At the r2SCAN level, NaCa2ReN4 in Pmn21 shows an electron density-of-states effective mass of 6.0 m₀, an effective density of states in the conduction band at 300 K of 3.6e+20 per cm³, an energy separation to the next conduction band of 0.00 eV, an effective hole mass of 5.6 m₀, a density of states effective mass of holes of 11 m₀ and a N_v at 300 K of 9.3e+20 per cm³.
According to r²SCAN+rVV10, the cesium thallium chloride CsTlCl₂ in No. 166 has an electron density-of-states effective mass of 0.50 m₀, an effective density of states in the conduction band at 300 K of 9e+18 per cm³, an energy separation to the next conduction band of 1.96 eV, an effective hole mass of 2.4 m₀, a density of states effective mass of holes of 7.6 m₀ and a N_v at 300 K of 5.3e+20 per cm³.
According to r2SCAN, Na2Ca3B5O8(SO4)2(OH)2Cl in C2/c has an electron density-of-states effective mass of 0.56 m₀, an effective density of states in the conduction band at 300 K of 1.1e+19 per cm³, an energy separation to the next conduction band of 0.22 eV, an effective hole mass of 34 m₀, a density of states effective mass of holes of 17 m₀ and a N_v at 300 K of 1.7e+21 per cm³.
At the r2SCAN level, the strontium gallium aluminum oxide SrGa₃Al₉O₁₉ in No. 194 shows an electron density-of-states effective mass of 0.48 m₀, an effective density of states in the conduction band at 300 K of 8.4e+18 per cm³, an energy separation to the next conduction band of 0.01 eV, an effective hole mass of 3.1 m₀, a density of states effective mass of holes of 3.7 m₀ and a N_v at 300 K of 1.8e+20 per cm³.
According to r2SCAN, SrCuO₂I in No. 63 has an electron density-of-states effective mass of 5.8 m₀, an effective density of states in the conduction band at 300 K of 3.5e+20 per cm³, an energy separation to the next conduction band of 0.00 eV, an effective hole mass of 0.81 m₀, a density of states effective mass of holes of 5.6 m₀ and a N_v at 300 K of 3.3e+20 per cm³.
According to r2SCAN, the ruthenium phosphide RuP₄ in No. 15 has an electron density-of-states effective mass of 2.7 m₀, an effective density of states in the conduction band at 300 K of 1.1e+20 per cm³, an energy separation to the next conduction band of 0.29 eV, an effective hole mass of 0.53 m₀, a density of states effective mass of holes of 1.0 m₀ and a N_v at 300 K of 2.6e+19 per cm³.
At the r2SCAN level, ordered Rb₀.₂₅K₀.₇₅H in No. 139 shows an electron density-of-states effective mass of 0.87 m₀, an effective density of states in the conduction band at 300 K of 2e+19 per cm³, an energy separation to the next conduction band of 0.20 eV, an effective hole mass of 1.8 m₀, a density of states effective mass of holes of 2.7 m₀ and a N_v at 300 K of 1.1e+20 per cm³.
According to r²SCAN+U, TiW3(PO4)6 in P1 has an electron density-of-states effective mass of 4.6 m₀, an effective density of states in the conduction band at 300 K of 2.5e+20 per cm³, a splitting between the lowest CB and the next like-spin CB of 0.05 eV, a density of states effective mass of holes of 17 m₀, a N_v at 300 K of 1.7e+21 per cm³ and a VB1–VB2 splitting in the spin channel of the VBM of 0.03 eV.
At the r²SCAN+rVV10 level, the cesium silver hafnium chloride CsAgHfCl₆ in No. 163 shows an electron density-of-states effective mass of 4.6 m₀, an effective density of states in the conduction band at 300 K of 2.5e+20 per cm³, an energy separation to the next conduction band of 0.00 eV, an effective hole mass of 21 m₀, a density of states effective mass of holes of 18 m₀ and a N_v at 300 K of 1.9e+21 per cm³.
At the r2SCAN level, Sr3Ir2O9 in R-3c shows an electron density-of-states effective mass of 15 m₀, an effective density of states in the conduction band at 300 K of 1.5e+21 per cm³, a splitting between the lowest CB and the next like-spin CB of 0.00 eV, an effective hole mass of 3.6 m₀, a density of states effective mass of holes of 11 m₀ and a N_v at 300 K of 9e+20 per cm³.
At the r2SCAN level, the sodium copper thorium selenide Na₂Cu₂ThSe₄ in No. 12 shows an electron density-of-states effective mass of 1.1 m₀, an effective density of states in the conduction band at 300 K of 2.9e+19 per cm³, an energy separation to the next conduction band of 0.64 eV, an effective hole mass of 0.89 m₀, a density of states effective mass of holes of 1.9 m₀ and a N_v at 300 K of 6.6e+19 per cm³.
At the r2SCAN level, the calcium gallium aluminum oxide Ca₂GaAlO₅ in No. 36 shows an electron density-of-states effective mass of 0.40 m₀, an effective density of states in the conduction band at 300 K of 6.3e+18 per cm³, an energy separation to the next conduction band of 0.98 eV, an effective hole mass of 3.4 m₀, a density of states effective mass of holes of 7.2 m₀ and a N_v at 300 K of 4.8e+20 per cm³.
At the r²SCAN+rVV10 level, C₄H₄O₄ in No. 14 shows an electron density-of-states effective mass of 5.2 m₀, an effective density of states in the conduction band at 300 K of 3e+20 per cm³, an energy separation to the next conduction band of 0.00 eV, an effective hole mass of 2.1 m₀, a density of states effective mass of holes of 3.8 m₀ and a N_v at 300 K of 1.9e+20 per cm³.
At the r2SCAN level, Y₂BiSbO₈ in No. 65 shows an electron density-of-states effective mass of 0.35 m₀, an effective density of states in the conduction band at 300 K of 5.2e+18 per cm³, an energy separation to the next conduction band of 3.88 eV, an effective hole mass of 2.3 m₀, a density of states effective mass of holes of 2.2 m₀ and a N_v at 300 K of 8e+19 per cm³.
At the r2SCAN level, the lithium rhodium fluoride Li₂RhF₆ in No. 136 shows an electron density-of-states effective mass of 7.3 m₀, an effective density of states in the conduction band at 300 K of 4.9e+20 per cm³, a splitting between the lowest CB and the next like-spin CB of 0.00 eV, an energy distance to the bottom of the conduction band of opposite spin of 2.26 eV, an effective hole mass of 7.7 m₀ and a density of states effective mass of holes of 7.2 m₀.
At the r²SCAN+rVV10 level, Ca₂YbAsCl₃ in No. 123 shows an electron density-of-states effective mass of 0.76 m₀, an effective density of states in the conduction band at 300 K of 1.7e+19 per cm³, an energy separation to the next conduction band of 0.00 eV, an effective hole mass of 16 m₀, a density of states effective mass of holes of 14 m₀ and a N_v at 300 K of 1.3e+21 per cm³.